When the (11-20) surface of Ag2 Bi1 In5 Ni2 (space group #156) (4.5 Å film) is calculated with GGA-PBEsol, the E_surf is 0.63 J/m2.
When the (11-20) surface of As2 In5 N3 (space group #166) (5.2 Å film) is calculated with r2SCAN+D4 (remark: doubtful: it includes the strain energy of another functional's geometry), the E_surf is 0.89 J/m2.
When the (10-10) surface of Au3 Co2 Hf3 (space group #189) (6.0 Å film) is calculated with GGA-PBEsol, the E_surf is 2.46 J/m2.
We ran GGA-PBEsol on the (100) surface of perovskite InCrO3 (8.0 Å film) (remark: not the ground state) and found that its E_surf is 1.50 J/m2.
When the (100) surface of Cu2 Hf1 S3 (space group #11) (12.1 Å film) is calculated with SOGGA (remark: doubtful: it includes the strain energy of another functional's geometry), the E_surf is 0.30 J/m2.
We ran optB88-vdW on the (110) surface of Mg3BN3 (space group P4/mmm) (6.5 Å film) (remark: doubtful: it includes the strain energy of another functional's geometry) and found that its E_surf is 0.88 J/m2.
We ran HISS on the (110) surface of Cu1 Ru4 Ti5 (space group #83) (14.4 Å film) (remark: doubtful: it includes the strain energy of another functional's geometry) and found that its E_surf is 3.19 J/m2.
We ran PET-OMAD-S (machine-learned potential) on the (001) surface of LiTlHgTe2 (space group C2/m) (9.1 Å film) and found that its E_surf is 0.15 J/m2.
We ran r2SCAN+D4 on the (100) surface of Cu3 In1 Se4 (space group #121) (11.2 Å film) (remark: doubtful: it includes the strain energy of another functional's geometry) and found that its E_surf is 0.87 J/m2.
When the (110) surface of Ru3 V2 Zr1 (space group #123) (4.2 Å film) is calculated with GGA-PBEsol, the E_surf is 2.48 J/m2.
We ran r²SCAN on the (11-20) surface of Ba1 Bi1 Li1 (space group #194) (9.9 Å film) and found that its E_surf is 0.63 J/m2.
When the (11-20) surface of BaInTeO6 (space group P312) (5.5 Å film) is calculated with HISS (remark: doubtful: it includes the strain energy of another functional's geometry), the E_surf is 0.89 J/m2.
We ran r²SCAN on the (10-10) surface of Cu1 Ge1 (space group #194) (13.1 Å film) and found that its E_surf is 0.95 J/m2.
We ran HSE on the (010) surface of Au4 Hf1 Sc1 (space group #12) (3.5 Å film) (remark: doubtful: it includes the strain energy of another functional's geometry) and found that its E_surf is 1.66 J/m2.
When the (100) surface of Cd1 K2 Si1 Te4 (space group #121) (12.7 Å film) is calculated with HSE, the E_surf is 0.16 J/m2.
We ran GGA-PBEsol on the (11-20) surface of ordered YTe0.5Se0.5 (space group #194) (6.1 Å film) and found that its E_surf is 0.97 J/m2.